{"compound": "rhombohedral Sc2BiAs", "space_group": "R-3m", "method": "DFT-r2SCAN", "enthalpy of formation [eV atom⁻¹]": -1.2}
{"compound": "K2PdH6", "space_group": "Fm-3m", "method": "DFT-r2SCAN", "enthalpy of formation [eV atom⁻¹]": -0.3}